Simulation summary

Ru(CO)2 adsorbed on Ru(0001)
functional: rev-vdW-DF2
shortest bond from adsorbate Ru to surface Ru: 2.49 angstrom
d_min(C–Ru), adsorbate C to surface Ru: 2.01 angstrom
d_min(O–Ru), adsorbate O to surface Ru: 2.26 angstrom
Ru–C bond length in the adsorbate: 1.91 angstrom
maximum C-O bond length within the adsorbate: 1.27 angstrom
Ru–O bond length in the adsorbate: 2.13 angstrom